- Mg at the (10-13)[1-210] symmetric tilt grain boundary in hcp Ru, substituting for Ru, 1.5 solute atoms per nm²: LAK + Landauer transport (remark: the same calculation in r2SCAN missed its lab check on pure metals' clean boundaries; may not be converged) increase in resistance-area product over the clean boundary 0.116 fΩ m², Sharvin-corrected specific resistance 0.434 fΩ m², mean electron reflection probability 43.5 %, Landauer–Büttiker conductance per unit area 1.001 ×10¹⁵ S/m²
- TS for F penetration into the Si/Ti-terminated TiSi(210) surface, axes b < c < a, the most weakly bound atom of an adsorbed layer of 10.3 F atoms/nm² (10 per cell), with the others left on the surface, between its most stable site up to 2.15 Å deep and that 2.15 to 4.3 Å deep: rev-vdW-DF2 height of the fluorine atom over the uppermost atoms of the pristine surface -3.03 Å, shortest F–Si distance 1.83 Å, shortest F–Ti distance 2.02 Å, nearest-neighbor F–F distance between this atom and the rest of the layer 4.77 Å, q_Bader(F) -0.95 e
- hydroxylated wurtzite ZnO(0001) (5.6 bridging OH/nm²), Si atom (bonded to 3 H, and to O of the surface) of intact adsorbed SiH4, coverage 0.92 per nm²: PBEsol ΔSCF on r2SCAN+rVV10 geometries (remark: its lab check passed, but had no case like this; the slab has an unscreened polarization field; the slab's own field lowers the top's lines by roughly 0.2 eV against the substrate's; at best metastable, as a reacted form is lower; a bond of the surface opens) Si 2p3/2 BE (vs. E_vac of the adsorbate-free surface, one-point calibration to experiment) 104.14 eV
- clean MgO(100) surface with an adsorbed Mn_3 cluster, lowest heaped or upright form: r2SCAN+rVV10 smallest Mn-Mn separation within the cluster 2.54 Å, shortest adsorbate–O(surface) distance 1.96 Å, Q_Bader of the cluster -0.05 e, Hirshfeld-partitioned net spin moment on the supported cluster 3.0 Bohr magnetons, binding energy of the cluster to the surface, relative to the free cluster in the same frozen geometry (positive if bound) 2.44 eV